{"formula": "SnHgS₂", "sg": "P-3m1", "xc": "AM05", "volume [Å³ per atom]": 28.0}
{"formula": "N₂O", "sg": "Pnma", "xc": "r²SCAN+D4", "volume [Å³ per atom]": 15.2}
{"formula": "TaTiMo₄", "sg": "P-3m1", "xc": "PET-OMat-S (machine-learned potential)", "volume [Å³ per atom]": 16.2}
{"formula": "Sc₆P₃TeSe₂", "sg": "C2/m", "xc": "TM", "volume [Å³ per atom]": 20.0}
{"formula": "Ti₃Ru₃C₂N₄", "sg": "P3m1", "xc": "MACE-MPA-0 (machine-learned potential)", "volume [Å³ per atom]": 10.2}
{"formula": "Cs₂TiI₆ double perovskite", "xc": "MS0", "volume [Å³ per atom]": 45.1}
{"formula": "PbH₄O₂BrCl", "sg": "Cm", "xc": "PBEsol", "volume [Å³ per atom]": 19.1}
{"formula": "HfAuAl", "sg": "P-6m2", "xc": "r²SCAN+rVV10", "volume [Å³ per atom]": 17.8}
{"formula": "SrCaS₆", "sg": "P-4", "xc": "r²SCAN", "volume [Å³ per atom]": 21.5}
{"formula": "AlS", "sg": "R-3m", "xc": "HSE06+D3(BJ)", "volume [Å³ per atom]": 20.9}
{"formula": "Pd3Ni3GeSi2", "sg": "P-6", "xc": "SevenNet-0 (machine-learned potential)", "volume [Å³ per atom]": 13.1}
{"formula": "K₂HgSiSe₄", "sg": "I-42m", "case": "uniaxial [001] strain of +1.2%", "xc": "PBEsol", "volume [Å³ per atom]": 26.8}